Calculated properties

[DFT-LDA] RhCo2Ni (space group Pmm2, no. 25), -0.75% biaxial strain in the (001) plane: net magnetic moment μ = 1.09 Bohr magnetons per atom
[r²SCAN] Na4Si3Ge (space group Pmm2), -0.5% biaxial strain in the (010) plane: lattice parameter a = 3.803 Å, lattice parameter b = 4.701 Å, length of lattice vector c = 10.61 Å, volumetric mass density = 2.178 g/cc, ⟨d_NN⟩ = 2.701 Å, d_min(Na–first shell) = 3.057 Å
[HSE] Sn2ZrO4 (space group P42/mbc, no. 135), on the lattice of Sn2TiO4: calculated minimum direct energy gap = 2.153 eV, single-crystal elastic constant C11 = 96.41 GPa, single-crystal elastic constant C12 = 106.5 GPa, single-crystal elastic constant C13 = 54.23 GPa, single-crystal elastic constant C33 = 225.7 GPa, single-crystal elastic constant C44 = -4.84 GPa
[r²SCAN] Ta11Cr (space group Cmmm), at 16 GPa: N(E) within ~0.4 eV of E_F = 1.117 states/eV per atom
[PET-OMat-S (machine-learned potential)] WMoO6, nanosheet, +1.6% biaxial strain in its plane: strain energy = 6.583 meV/atom, mean normal membrane stress (tension positive) = 3.523 N/m
[HSE] Gd4BiSbC4 (space group P4/mmm, no. 123): net magnetic moment μ = 2.80 Bohr magnetons per atom
[HSE] Ti5MoCu4 (space group P4/mmm, no. 123): net magnetic moment μ = 0.44 Bohr magnetons per atom
[HISS] Mo4Al3 (space group Fmmm, no. 69): N(E) within ~0.2 eV of E_F = 0.410 states/eV per atom
[HSE] Ba2SrAg3In9 (space group Fmm2, no. 42): calculated energy band gap = 0.00 eV
[GW (G0W0 from r2SCAN)] SnI3 (space group R-3, no. 148): calculated minimum direct energy gap = 3.725 eV
[LAK] InAl4As4Sb (space group I-4m2), +2.4% biaxial strain in the (001) plane, other dimensions held: directionally averaged hole effective mass (harmonic mean) = 0.240 m₀
[LAK] V4Mo3Mn (space group P4/mmm, no. 123): N(E) within ~0.2 eV of E_F = 0.579 states/eV per atom